Computed values

At the r2SCAN level, interfacial In in the coincidence cell of Cu(111) on Ta-terminated trigonal Ta2N(0001) (one solute atom per 0.72 nm², matched at 13:9 surface cells, rotated by 13.9°, Ta2N strained by -1.2% and -1.2%) (remark: not checked against measurements; an idealized interface, with no sites tried inside the Ta2N) shows a solute binding energy at the most stable site relative to a substitutional site in bulk Cu, negative if bound of -0.24 eV.

According to r²SCAN+rVV10, one Au atom on free-standing monolayer 1H-WS2 with two neighbouring empty S columns (remark: this method missed its lab check; a lower state that displaces an atom of the sheet isn't counted) has a binding energy at the global-minimum site with respect to the free atom, positive if bound of 3.41 eV, a lowest-energy-site energy with respect to bulk gold of 0.41 eV and a most favorable site energy, adatom on the perfect sheet as reference of -2.44 eV.

At the LC-ωPBE-D3(BJ)/SMD//B3LYP-D4 level, the aqueous cleavage of the Si-N bond of Si(OH)3-N(SiH3)2 (a cluster model of silicon nitride) by NH2OH (by its O) (3 further explicit waters, etchant at 1 mol/L, associative path) (remark: this method missed its lab check; in ωB97M-V/SMD it lies below a neighboring minimum, so is no barrier from that side) shows a free energy of the third transition state (Si-N bond breaking) with respect to the isolated reactants at 25 °C of 63.0 kJ/mol.

At the RPBE ΔSCF on r²SCAN+rVV10 geometries level, a C atom (in C14H17Ru; bonded to 3 C and Ru; C-C 1.43 to 1.50 Å, C-Ru 2.17 Å) of the adsorbed product of the step Ru(EtCp)2 → C14H17Ru* + H* (Ru(EtCp)2 dissociates at a C-H bond of an ethyl's CH3) on clean Ru(0001) (coverage 0.99 per nm²) (remark: not checked against measurements; the product may have lower forms; the hole is probably overscreened in this small cell; a charge-transfer final state, so the main line may lie higher) shows a core-level C 1s binding-energy shift (relative to C bonded to 3 C and Ru in gaseous Ru(EtCp)2, after adding the adsorbate-free surface's work function) of 0.40 eV.

At the PBEsol level, antipolar orthorhombic (Pbca) ZrO2 doped with 6.25 cat.% Ge (clamped to the polar phase's (111) plane at +1% biaxial strain, in its own lowest orientation, one quasi-random Zr30Ge2O64 cell) (remark: not checked against measurements) shows a computed energy band gap (counting any defect levels) of 3.10 eV.

At the r2SCAN level, a free-standing 0.81 nm diameter [110] nanowire of NiSi2 in Fm-3m (15 atoms per repeat, as Ni5Si10) (remark: magnetic here, unlike the bulk, perhaps spuriously; another spin state competes) shows an electronic density of states at the Fermi energy, N(E_F) of 0.345 states/(eV atom).

According to r2SCAN, a substitutional Nb impurity at the Ga site (NbGa) in wurtzite GaN in P63mc (net spin 1 μB at charge +1 and 2 μB at charge 0) (remark: one charge would lose its carrier to a band; from an extrapolated curve; such values missed their lab check) has a Franck–Condon energy E_FC in final charge state 0, from the ground-state geometry of initial charge state +1 of 0.50 eV and a S_HR in charge state 0, from the geometry of charge state +1 of 9.4.

At the LC-ωPBE-D3(BJ)/SMD//B3LYP-D4 with no outer waters level, the binding of the C7H5O2⁻ anion to [Cu(H2O)6]²⁺ yielding [Cu(C7H5O2)(H2O)5]⁺ + H2O in water (ligand, in any protonation state: benzoate) (remark: the same calculation in ωB97M-V/SMD missed its lab check; the method's mean absolute error on like measurements is 8.8 log units) shows a log10 of the stability constant at 25 °C of 9.6.

At the r2SCAN level, an O atom (bonded to 2 In and 1 Ga at 1.81 to 2.23 Å) in non-crystalline In–Ga–Zn oxide with [In]:[Ga]:[Zn] = 5:1:6 (defect-free, quenched sample 2) (remark: such values missed their lab check; a learned potential made the glass) shows a ¹⁷O QCC (C_Q) of 4.53 MHz and an EFG asymmetry parameter η of 0.79.

At the PBEsol + a Boltzmann size-effect model level, Ag2LiGe in Fm-3m (averaged over orientations, single crystal with fully diffuse surfaces) (remark: not checked against measurements; its bulk resistivity comes from a calculation that missed its lab check) shows a line resistivity at 295 K (5 nm CD, aspect ratio 1) of 33.8 micro-ohm cm, a line resistivity at 295 K (10 nm CD, aspect ratio 1) of 22.4 micro-ohm cm, a line resistivity at 295 K (20 nm CD, aspect ratio 1) of 16.6 micro-ohm cm and a line resistivity at 295 K (50 nm CD, aspect ratio 1) of 13.3 micro-ohm cm.

According to r²SCAN+rVV10, the reaction O-H* + MoO2Cl2 → O-MoO2Cl* + HCl at a full inhibitor layer of (dimethylamino)trimethylsilane (bound by SiMe3(NMe2) + H* → SiC3H9* + C2H7N; 2.0 per nm²) on β-Si3N4(0001) surface terminated with 6.0 OH nm⁻² and 6.0 NH nm⁻² (1.50 nm² cell) (remark: not checked against measurements; from a constrained structure, not a true saddle; the slab has a lower form) has a transition-state energy relative to the separated reactants of 0.67 eV and an energy barrier with respect to the adsorbed state of 1.07 eV.

At the B3LYP-D4/C-PCM level, the second intermediate in the aqueous cleavage of the Si-N bond of Si(NH2)3-N(SiH3)2 (a cluster model of silicon nitride) by acid hydrolysis with H3O⁺ (3 further explicit waters, etchant at 1 mol/L, associative path; at this point: adduct) shows an interatomic distance r(Si-N) for the bond to the departing group of 1.757 Å, a Si–O bond distance (new bond) of 1.648 Å and an angle of the new bond relative to the bond to the leaving group of 115 degrees.

According to transition-state theory on r²SCAN+rVV10, the reaction C6H6N* + H2O → aniline + OH* at a full inhibitor layer of aniline (bound by aniline → C6H6N* + ½ H2; 5.4 per nm²) on clean Cu(111) (1.48 nm² cell, gas at 10 Pa) (remark: this method missed its lab check on layers' densities and losses; the loss may only thin the layer; the reference surface relaxed to a lower form) has a log10 of the net rate per site in s⁻¹ at 150 °C, ignoring competing reactions of -0.3, a log10 of the net rate per site in s⁻¹ at 250 °C, ignoring competing reactions of -0.1, a log10 of the net rate per site in s⁻¹ at 350 °C, ignoring competing reactions of 0.0 and a log10 of the net rate per site in s⁻¹ at 450 °C, ignoring competing reactions of 0.1.

According to r2SCAN, C substituting for Si at the Σ9 (221)[1-10] symmetric tilt grain boundary in fluorite CoSi2 (substituting for Si 2.0 Å from the boundary plane, one solute atom per 1.27 nm²) (remark: not checked against measurements) has an E_seg relative to a substitutional site in bulk CoSi2 (negative if bound) of -1.01 eV.

At the transition-state theory on optB88-vdW//r²SCAN+rVV10 level, the reaction MoCl5 → MoCl4* + Cl* at a full inhibitor layer of bis(dimethylamino)dimethylsilane (bound by SiMe2(NMe2)2 → SiC6H17N2* + ½ H2; 1.2 per nm²), less one molecule per cell, on clean Pt(111) (1.67 nm² cell, gas at 10 Pa) (remark: not checked against measurements; its electronic state is in doubt; the product can fall back, so it assumes a further step that takes 1 s; with estimated vibrations) shows a log10 of the net rate per site in s⁻¹ at 250 °C, ignoring competing reactions of -0.2, a log10 of the net rate per site in s⁻¹ at 400 °C, ignoring competing reactions of 0.0 and a log10 of the net rate per site in s⁻¹ at 550 °C, ignoring competing reactions of 0.1.

At the LAK on r²SCAN geometries level, an In atom (bonded to 6 O; 3.91 Å from the defect) at interstitial H (charge +1; as a hydroxyl; nearest metals In at 2.7 Å, In at 2.8 Å, In at 2.8 Å, In at 3.0 Å and In at 3.0 Å) in indium gallium oxide (amorphous, 3 In per 1 Ga) (remark: such values missed their lab check, which had only other elements; a learned potential made the glass; includes a lasting rearrangement of the glass) shows a ¹¹⁵In quadrupolar coupling constant C_Q of -179 MHz.

According to BEEF-vdW on rescaled rev-vdW-DF2 geometries, S in place of one Ti atom 1.0 Å below the Si-terminated C54-TiSi2(111) surface (axes a < b < c, S relaxes off the site) (remark: the same calculation in rev-vdW-DF2 missed its lab check on pure metals; the clean surface is partly reconstructed; metastable, as the impurity lies lower away from the site) has a S_Ti defect formation energy with chemical potentials from gas-phase H2S minus H2 for S and the elemental solid for Ti of 1.41 eV and an energy of the impurity at this site relative to the same kind of site 4.7 Å deep (negative means more stable here) of -2.64 eV.

At the r2SCAN level, Ga replacing Al at the Σ5 [001](210) symmetrical tilt boundary of fcc Al (one Ga atom per 0.18 nm² of boundary, pulled along its normal at 0 K with the lateral lattice held, 32-site bicrystal 4.0 Å across at its narrowest with boundaries 15 Å apart) shows a mean lateral stress (at the highest normal stress, tension positive) of 4.8 GPa and a shear stress on the boundary plane (at the highest normal stress) of 0.2 GPa.

At the HISS level, V_O near the a-HfO2/a-InGaZnO4 interface (0.0 Å into the amorphous HfO2 from interface 1) (remark: one site in one model; shallow levels aren't counted; includes a wider rearrangement of the stack; a lower structure may be missing) shows a lowest-formation-energy charge state across the whole amorphous InGaZnO4 band gap of 2 e.

According to HISS, hydrogen interstitial (H_i) in a-InGaZnO4 quenched at a rate of 3 K/ps (168-atom sample no. 3, Fermi level at the conduction band minimum, against ½H2) (remark: a learned potential made the glass; not checked against measurements) has a formation energy at the most stable site in charge state +1 of -0.54 eV, a minimum formation energy across sites in the -1 charge state, excluding non-hydride configurations at -1 of 0.43 eV and a lowest formation energy over all sites for a hydroxyl next to two trapped electrons at charge -1 of -0.20 eV.

According to PBE0-D3(BJ), the gas-phase reaction BH3(OMe2) → BH3 + Me2O (remark: this method missed its lab check) has a reaction enthalpy for bond cleavage at 298 K of 84.9 kJ/mol and a reaction entropy at a temperature of 298 K and a pressure of 1 bar of 143 J/(mol K).

At the HSE06 level, a substitutional Li impurity at the Si site (LiSi) in 4H-SiC (on the 2a site with 4 C neighbours at a mean 1.88 Å) shows a r_min(Li–C), charge state q = -2 of 2.00 Å, a Li displacement from the ideal lattice site, charge state -2 of 0.11 Å, a r_min(Li–C), charge state q = -3 of 2.05 Å and a Li displacement from the ideal lattice site, charge state -3 of 0.01 Å.

According to r²SCAN+rVV10, InCp adsorbed on hydroxylated bixbyite In2O3(111), with 3.4 bridging OH per nm² (coverage 0.56 per nm², intact) (remark: not checked against measurements) has an adsorption energy, defined as E(adsorbate/surface) − E(surface) − E(free adsorbate) of -1.01 eV.

According to r²SCAN+rVV10, the reaction Hf-O + HCl → Hf-Cl + H-O of one molecule with one Hf-O bond in glassy HfSiO4 (at one 2.16 Å bond picked as typical, with the attacked Hf bonded to 7 O, and the leaving O to 1 Si and 2 Hf at angles of 91° and 137° to the bond) (remark: a learned potential made the glass) has a ZPE correction to the energy of the reactant complex (relative to the isolated molecule and pristine glass) of 0.07 eV.

According to r2SCAN, an O atom (bonded to 1 Ga and 2 Zn; 3.93 Å from the defect) at an O vacancy holding one H (charge -1; as H on metal; the missing O was bonded to 1 Ga and 2 Zn; nearest metals Ga at 1.5 Å, Zn at 1.7 Å, Zn at 1.8 Å, Zn at 2.7 Å and Ga at 3.3 Å) in non-crystalline In–Ga–Zn oxide with [In]:[Ga]:[Zn] = 1:3:6 (remark: such values missed their lab check; a learned potential made the glass; metals trap two of the electrons, and in HSE06 such forms are almost never as stable as charge +1) has a ¹⁷O QCC (C_Q) of 5.59 MHz and an EFG asymmetry parameter η of 0.49.

At the r²SCAN+rVV10 level, one Ne atom in glassy Al2O3 (at one cell's bottleneck, in a ring of 4 Al and 4 O atoms, centred 1.62 Å from the nearest atom of the undisturbed glass, closest contact Ne to O 2.19 Å) (remark: a learned potential made the glass; bonds of the glass change) shows a site-to-site jump distance across the barrier of 4.7 Å, a net displacement of the most displaced host atom in the barrier-crossing event of 0.6 Å, a single-jump E_a from the less stable side (coarser settings) of 1.45 eV and a ΔE‡ for that one hop from the deeper to the shallower site (coarser settings) of 1.67 eV.

At the LDA level, wurtzite GaN with Gd on 16.7% of the cation sites (stress-free, one quasi-random Ga40Gd8N48 cell) (remark: the same calculation in r2SCAN+rVV10 missed its lab check) shows a basal-plane high-frequency permittivity ε_∞,11, 3 ∥ c of 6.26 and an out-of-plane optical dielectric constant (parallel to c) of 6.36.

According to LAK + Boltzmann transport with a constant mean free path, PtLi2 in P6/mmm (r2SCAN structure) (remark: the same calculation in r2SCAN missed its lab check; the lattice has imaginary phonons at 295 K in one or more functionals; so anisotropic that a polycrystal's value can lie far from the mean) has an effective carrier density derived from the magnitude of the averaged Hall coefficient at 295 K of 2.21 ×10²² cm⁻³ and a ratio of Hall mobility to mean free path (in nm) at 295 K of 2.09 cm² V⁻¹ s⁻¹.

At the RPBE level, adsorbed methanol (MeOH) on the bare (110) facet of RuAl (coverage 1.00 per nm², intact) (remark: the same calculation in r2SCAN+rVV10 missed its lab check) shows an adsorption energy, defined as E(adsorbate/surface) − E(surface) − E(free adsorbate) of -0.20 eV.

According to CCSD(T)//PBE0-D3(BJ), the gas-phase reaction SiH3(NEt2) → SiH2 + HNEt2 (remark: not checked against measurements) has an enthalpy of activation, ΔH‡, at T = 298 K for one step of 272.2 kJ/mol.

According to HSE06 (partly with r²SCAN force constants) + T-matrix and Boltzmann transport, a substitutional As impurity at the Al site (AsAl) in 2H-AlN (charge +2, no free-carrier scattering, 1e20 defects/cm³, 300 K, relaxation-time approximation) (remark: the same calculation in r2SCAN missed its lab check on dopants that give free carriers; the defect's scattering is probably a little low) has a frequency at which the cumulative κ_L reaches 50% of its total of 3.5 THz and a mean free path below which phonons carry 50% of the heat of 450 nm.

According to ωB97M-V//ωB97X-D3(BJ), the gas-phase ion-pair formation e⁻ + Mo(NtBu)2(OH) → Mo(NtBu)(OH)⁻ + NtBu⁺ (rearranged) + e⁻ (remark: not checked against measurements) has a 0 K thermochemical threshold energy of 9.38 eV.